Computed values

| crystal | case | method | remark | Zn 2p chemical shift in binding energy, referenced to the average of all Zn sites in the defect-free film [eV] |
|---|---|---|---|---|
| amorphous InGaZnO4 (a-InGaZnO4) | Zn atom (neighbours O at 1.89, 1.95, 2.01 and 2.04 Å; nearest metal In at 2.99 Å; 3.77 Å from the defect) at interstitial H (charge +1; as a hydroxyl; nearest metals Ga at 2.3 Å, In at 2.6 Å, Ga at 2.6 Å, Zn at 2.7 Å and Ga at 2.9 Å) | r2SCAN ΔSCF | not checked against measurements; a learned potential made the glass; without the cell's charged background, about 0.2 eV higher per unit of positive charge | -0.22 |